Simulation summary

We ran GGA-PBEsol on the band of the bend of SiH bonded to three Si (mixed with the symmetric Si-C stretch of CH3 bonded to Si; 3 modes per cell) at the reacting site after the step Si-H* + SiMe3Cl → Si-SiMe3* + HCl on Si(100)-(2×1), with one H on each dimer atom (1.2 nm² cell) (remark: the product may have lower forms) and found that its intensity-weighted band centre (harmonic) is 583 1/cm.

When the band of the torsion of OH bonded to Hf (mixed with the Hf-O stretch of OH bonded to Hf; one mode per cell) at the reacting site before the step OH* + EtSH → SEt* + H2O on hydroxylated monoclinic HfO<sub>2</sub>(-111) slab carrying 2.3 bridging and 2.3 terminal OH groups per square nanometer (1.3 nm² surface cell) is calculated with GGA-PBEsol (remark: such values missed their lab check in r2SCAN+rVV10), the harm. freq. is 537 1/cm.

When a P–H defect pair (P<sub>Si</sub>–H<sub>i</sub>) in α-quartz SiO<sub>2</sub> (charge 0, C1 symmetry, local vibrational mode: the highest of 6, mainly a stretch of P-H) is calculated with HSE06 at r2SCAN's lattice, the harm. freq. is 2467 1/cm.

When the band of the bend of OH bonded to three Zn (the higher in wavenumber of 2 such; one mode per cell) at the reacting site after the step O-H* + SiMe3(NMe2) → O-SiMe3* + HNMe2 on hydroxylated wurtzite ZnO(0001), with 5.6 bridging OH per nm² (1.1 nm² cell) is calculated with GGA-PBEsol (remark: such values missed their lab check in r2SCAN+rVV10; the slab has an unscreened polarization field; the product may have lower forms), the harm. freq. is 615 1/cm.

We ran ωB97X-D3(BJ) on gaseous CH3⁺ (singlet, cation of: methyl radical) and found that its harmonic normal-mode frequency no. 1 of 6 counted from the lowest is 1415 1/cm, its harmonic normal-mode frequency no. 2 of 6 counted from the lowest is 1415 1/cm, its harmonic normal-mode frequency no. 3 of 6 counted from the lowest is 1422 1/cm, its harmonic normal-mode frequency no. 4 of 6 counted from the lowest is 3048 1/cm, its harmonic normal-mode frequency no. 5 of 6 counted from the lowest is 3242 1/cm and its harmonic normal-mode frequency no. 6 of 6 counted from the lowest is 3242 1/cm.

When a H–O defect pair (H<sub>i</sub>–O<sub>i</sub>) in beta-Ga<sub>2</sub>O<sub>3</sub> (charge -1, C1 but nearly Cs symmetry, local vibrational mode: the highest of 5, mainly a stretch of O-H) is calculated with PBEsol at r2SCAN's lattice (remark: rough, as the stretch pulls hard on its neighbours), the harm. freq. is 2757 1/cm.

When the band of the symmetric Ge-H stretch of GeH2 bonded to two Ge (2 modes per cell) at the reacting site before the step H* + H* → H2(g) (with both atoms from the first of two neighbouring top atoms that aren't dimerised (GeH-H and GeH-H); each site atom also has an outer H) on hydrogen-terminated Ge(001) 2×1 surface (2.6 nm² surface cell) is calculated with GGA-PBEsol, the intensity-weighted band centre (harmonic) is 1994 1/cm.

We ran r²SCAN on a Ge–N defect pair (GeLa–NO) in A-La<sub>2</sub>O<sub>3</sub> (charge +2, at a 4-fold site of O, C1 symmetry, local vibrational mode: the highest of 3 found about its light atoms, an asymmetric O-N-Ge stretch) (remark: its lab check passed, but had no case like this; further local modes may be missing) and found that its harm. freq. is 793 1/cm, its harmonic frequency ω with nitrogen-15 substituted for the defect's nitrogen-14 atom is 776 1/cm and its harmonic LVM frequency with one ¹⁶O located 1.51 Å from the defect N replaced by ¹⁸O is 779 1/cm.

When the band of the bend of SiH bonded to three C (6 modes per cell) at the reacting site after the step Si-H* + SiMe3(NMe2) → Si-SiMe3* + HNMe2 on 4H-SiC(0001) surface with each topmost Si atom terminated by one H (1.0 nm² surface cell) is calculated with rev-vdW-DF2 (remark: the product may have lower forms; less sure, as it couples to atoms that were held), the intensity-weighted band centre (harmonic) is 762 1/cm.

We ran RPBE at r2SCAN's lattice on an interstitial H atom (H<sub>i</sub>) in monoclinic ZrO<sub>2</sub> (charge -1, C1 symmetry, local vibrational mode: the 3rd highest of 3) and found that its harm. freq. is 939 1/cm.

We ran PBEsol at r2SCAN's lattice on a C–Ge defect pair (CSi–GeSi) in beta-Si<sub>3</sub>N<sub>4</sub> (charge 0, Cs symmetry, local vibrational mode: the highest of 4, mostly of atoms other than the defect's C, in a phonon gap) (remark: its lab check passed, but had no case like this) and found that its harm. freq. is 810 1/cm.

When the band of the O-H stretch of hydrogen-bonded OH bonded to two Al (one mode per cell) at the reacting site after the step O-HfCl3* + H2O → O-HfCl2(OH)* + HCl (earlier: HfCl4 binds at O-H and loses Cl as HCl) on α-Al<sub>2</sub>O<sub>3</sub>(0001) (hydroxylated, bridging OH: 15.3 nm⁻²) (1.4 nm² surface cell) is calculated with GGA-PBEsol (remark: such values missed their lab check in r2SCAN+rVV10; the product may have lower forms), the harm. freq. is 3461 1/cm.